Calculated properties

DFT (r2SCAN) run on Tb contact on ZnTe (110) finished: interface energy E_int = -2.33 J m-2
HSE06 + spin-orbit coupling run on In0.8125Al0.1875As/In0.4375Ga0.5625As0.6875Sb0.3125 on InP(001) finished: CBM of the second layer relative to the first layer = 0.057 eV, VBM of the first layer relative to the second layer = -0.406 eV, calculated band gap of the first layer = 0.751 eV, calculated band gap of the second layer = 0.401 eV
r2SCAN with HSE06 band edges run on Tl contact on AlGaAs2 (001) (remark: this method failed a lab check: a barrier's change between two contacts on one III–V crystal; this method failed a lab check: a barrier's change between two nitrides or other such compounds on Si or Ge) finished: electron injection barrier = 1.16 eV, hole injection barrier = 0.57 eV
r2SCAN+rVV10 with HSE06 band edges run on Bi2O3 (010) (P2_1/c) contacted by LaCu2 (0001) (P6/mmm) (remark: this method failed a lab check: a barrier's change between two metals on one substrate) finished: hole injection barrier = 2.49 eV